Computed values

Compound & Symmetry & Case & Theory & Remark & Result \\
\hline
uncoated TiN(100) substrate & - & ordered monolayer of the amine C4H11N (R-NH2 → RNH2*, R = butyl), 3.74 molecules per square nanometre, with 1 in the computational cell & r2SCAN+rVV10 on rev-vdW-DF2 geometries & not checked against measurements & reaction energy per molecule relative to the uncoated surface and gas-phase molecules (negative = favorable) -1.23 eV; bare-surface work function Φ_0 2.79 eV \\
a Ga vacancy near the interface of Al2O3 on In0.5Ga0.5As(110) & - & 1.0 Å into the In0.5Ga0.5As from interface 1, the upper (110) face of In0.5Ga0.5As against Al2O3, at a site bonded to 3 As + 1 O & HSE & one site in one model; includes a wider rearrangement of the stack; the carrier is trapped on other atoms nearby; not converged with the cell's size; this method missed its lab check & spacing of the (q/q−1) and (q+1/q) charge transition levels, U_eff = ε(q/q−1) − ε(q+1/q), at q = -1 1.21 eV; spacing of the (q/q−1) and (q+1/q) charge transition levels, U_eff = ε(q/q−1) − ε(q+1/q), at q = -2 -0.39 eV \\
AlH2(acac)* → AlH(acac)* + H* over the Mo(110) slab & - & acac: acetylacetonate & optB88-vdW//rev-vdW-DF2 & the same calculation in rev-vdW-DF2 missed its lab check & intrinsic activation energy of the surface step, from the adsorbed reactant 0.09 eV; apparent activation energy relative to the gas-phase reactant -3.30 eV \\
reaction Ir(C2H4)2(acac)* → Ir(C2H4)2* + acac* on Ir(111) precovered with 6.2 CH3 per nm² & - & 1.61 nm² cell, acac: acetylacetonate & harmonic transition-state theory on RPBE//rev-vdW-DF2 & may be too fast, as any rise to the separated fragments isn't counted; the reactant is unbound in this method, so this means little & lg(k_fwd/s⁻¹) at 200 °C -39.1; lg(k_fwd/s⁻¹) at 300 °C -30.6; lg(k_fwd/s⁻¹) at 400 °C -24.5 \\
amorphous In-Ga-Zn-O (In:Ga:Zn = 1:3:6) & - & Ga atom (bonded to 4 O; 3.41 Å from the defect) at an O vacancy holding two H (charge 0; as two H on metals; the missing O was bonded to 3 In and 1 Zn; nearest metals Zn at 2.3 Å, In at 2.3 Å, In at 2.4 Å, In at 2.5 Å and In at 3.0 Å) & r²SCAN & such values missed their lab check; a learned potential made the glass & ⁷¹Ga quadrupolar coupling constant C_Q -19.2 MHz; quadrupolar asymmetry parameter η_Q 0.51 \\
clean Pd(111) surface after uptake of 3.8 Cl atoms/nm² & - & reaction 1/2 Cl2(g) → Cl(surface), 0.79 nm² surface cell & r2SCAN+rVV10 & this method missed its lab check; its electronic state is in doubt; r2SCAN+rVV10's magnetism here may be an artefact & mean energy change of the reaction on going from zero to this coverage -2.11 eV; mean ΔE_rxn from 1.3 nm⁻² up to this coverage -2.11 eV \\
2H-molybdenum ditelluride & P63/mmc, no. 194 & K-on-Mo substitution & r2SCAN+rVV10 & - & net atomic charge of K from Bader analysis, defect charge state +1 0.65 e; net atomic charge of K from Bader analysis, defect charge state 0 0.64 e; net atomic charge of K from Bader analysis, defect charge state -1 0.63 e; net atomic charge of K from Bader analysis, defect charge state -2 0.62 e \\
bare amorphous Al2O3 & - & N atom (bonded to 2 C and Si, and to Al of the surface) of intact adsorbed SiMe3(NMe2), coverage 0.90 per nm² & r2SCAN ΔSCF on r2SCAN+rVV10 geometries & not checked against measurements; one small patch, and a learned potential made the glass; at best metastable, as a reacted form is lower & XPS chemical shift of N 1s with respect to N bonded to 2 C and one Si in gaseous (dimethylamino)trimethylsilane 1.78 eV; initial-state term of the nitrogen 1s core-level shift (CLS), taking nitrogen bonded to 2 C and Si in an isolated (CH₃)₃SiN(CH₃)₂ molecule as zero 2.74 eV; electronic relaxation component of the N 1s core-electron binding energy (CEBE) shift from N coordinated by 2 C and one Si in gas-phase N,N-dimethyltrimethylsilylamine -0.96 eV \\